Q: What does r2SCAN+rVV10 give for As2Cd2Ra (P-3m1, No. 164) (remark: doubtful: it includes the strain energy of another functional's geometry)?
A: The E_f is -0.73 eV/atom.

Q: What does SCAN give for IrSb2Zr6 (P-62m, No. 189) (remark: doubtful: it includes the strain energy of another functional's geometry)?
A: The E_f is -0.84 eV/atom.

Task: estimate the r2SCAN+D3(BJ)+SOC result for Hf5Nb3In4 (Cm) (remark: doubtful: it includes the strain energy of another functional's geometry).
Answer: E_f -0.16 eV/atom

Task: estimate the r2SCAN+rVV10 result for LaCoSb2 (P4/nmm) (remark: doubtful: it includes the strain energy of another functional's geometry).
Answer: E_f -0.74 eV/atom